thallium chromium titanium chloride (Tl2CrTiCl6) (P1); r2SCAN; total magnetic moment per atom: 0.60 μB/atom
barium hafnium titanium oxide (Ba4HfTi3O12) (R3m); r2SCANh; theoretical Eg^SOC: 3.93 eV; mass density: 6.63 g/cm3; energy relative to competing phases: 1 meV atom⁻¹
barium thulium tungsten oxide (Ba3Tm2W2O12) (P-4m2); PBE; mass density: 7.52 g/cm3; energy relative to competing phases: 32 meV atom⁻¹
intermetallic AuCdSn3 (R-3m); PBEsol; volume per atom: 28.7 Å³ per atom